## a-InGaZnO4 at a low density of 4.75 g/cm³, O atom (neighbours Ga at 1.84 Å (which has 4 O), Zn at 1.88 Å (3 O), Ga at 1.98 Å (3 O); 3.1 Å from the defect) at an O vacancy (charge 0; the missing O was bonded to 1 Ga and 2 Zn; nearest metals Ga at 1.5 Å, Zn at 1.7 Å, Zn at 2.8 Å, In at 3.1 Å and Ga at 3.6 Å), broadened by 1 eV, energy scale aligned to the experimental peak of ZnO
r2SCAN with half a core hole results
remark: not checked against measurements; a learned potential made the glass
X-ray absorption cross-section σ at O K-edge peak 1 of 2: 1.27 Mb
σ_peak (O K-edge, 2nd of 2 peaks): 1.16 Mb